- InPbBr3 (Cmcm): r2SCAN+rVV10 formation energy from the elements -0.9 eV atom⁻¹
- Co3ReSi4 (R3): r2SCAN formation energy from the elements -0.4 eV atom⁻¹
- AlBe4LiN4 (C2/m): r2SCAN formation energy from the elements -1.2 eV atom⁻¹
- Ni6YCa3 (Amm2): r2SCAN formation energy from the elements -0.1 eV atom⁻¹